Simulation summary

Formula; Symmetry; Case; Method; Remark; Result
gas-phase ion-pair formation e⁻ + YCl2(NMe2) → YCl(NMe2)⁺ + Cl⁻ + e⁻; -; -; CCSD(T)//ωB97X-D3(BJ); not checked against measurements; thermodynamic threshold energy at 0 K 7.65 eV
Br atom transfer from adsorbed SiHBr3 to the Si-terminated Mo5Si3(110) surface, leaving SiHBr2*; -; -; optB88-vdW//rev-vdW-DF2; the same calculation in rev-vdW-DF2 missed its lab check; "Ea from the adsorbed reactant 0.36 eV; ETS − E(gas-phase reactant) -0.27 eV"
hexagonal Ti3SiC2; P63/mmc, hexagonal; tin substituting for titanium, lowest-energy inequivalent site; optB86b-vdW on r2SCAN geometries; not checked against measurements; solution energy of Sn relative to bulk Sn and bulk Ti 4.89 eV
clean AlN(11-20); -; "reaction GaCl3(g) → GaCl2* + Cl* (dissociative adsorption; GaCl2 goes to the Al atom and Cl to the N atom) at two bonded surface atoms (bare Al and bare N), 1.07 nm² cell"; transition-state theory on rev-vdW-DF2//r2SCAN+rVV10; r2SCAN+rVV10 missed its lab check on barriers; "lg(r/s⁻¹) per vacant site for reaction from the gas phase at 1100 °C and 1 Torr 4.0; lg(r/s⁻¹) per vacant site for reaction from the gas phase at 1350 °C and 1 Torr 3.8; lg(r/s⁻¹) per vacant site for reaction from the gas phase at 1600 °C and 1 Torr 3.6; log10 k for the surface reaction of the adsorbed reactant (k in s⁻¹, 1100 °C) 4.7; log10 k for the surface reaction of the adsorbed reactant (k in s⁻¹, 1350 °C) 6.1; log10 k for the surface reaction of the adsorbed reactant (k in s⁻¹, 1600 °C) 7.2"